Calculated properties

We ran hybrid DFT (HSE06) on hexagonal ScYCS [P6<sub>3</sub>mc] and found that its calculated E<sub>gap</sub> is 0.59 eV.
When tetragonal Cs<sub>2</sub>GeF<sub>2</sub>Cl<sub>4</sub> [I4/mmm] is calculated with DFT (PBEsol), the E<sub>form</sub> is -1.92 eV/atom.